DFT results

## Ni3Si (trinickel silicide) in No. 221, tin-for-silicon substitution, chemical potentials bounded by the elemental phases or spontaneous vacancy formation, competing compounds not considered
PBEsol on r2SCAN geometries results
remark: not checked against measurements
solution energy (Ni-rich, Sn from bulk Sn): -0.41 eV
solution energy (Si-rich, Sn from bulk Sn): 1.70 eV

## Ir in Fm-3m, Ar trapped at a vacancy, Ar next to 12 Ir, including the vacancy's formation, Ar taken from Ar gas
PBEsol on rescaled r2SCAN geometries results
remark: not checked against measurements
solution energy (without zero-point energy): 8.23 eV
solution energy (with zero-point energy from r2SCAN): 8.26 eV

## VC (vanadium monocarbide) in No. 225, fluorine interstitial, most stable configuration, F on the site of a displaced C atom, 6 V and 4 C neighboring F, host C left off lattice positions, relative to F2 gas
r2SCAN+rVV10 on rescaled r2SCAN geometries results
remark: not checked against measurements; run without spin, though r2SCAN would give the crystal moments
solution energy (without zero-point energy): -0.09 eV
solution energy (with zero-point energy from r2SCAN): -0.07 eV

## Sc2O3 with an amorphous structure, one Ar atom, lowest-energy site in one cell, centered 2.06 Å from the nearest atom of the pristine glass, shortest contact Ar–O 2.53 Å
rev-vdW-DF2 on r2SCAN+rVV10 geometries results
remark: not checked against measurements; a learned potential made the glass; bonds of the glass change
solution energy (from the free gas, negative if bound): 2.39 eV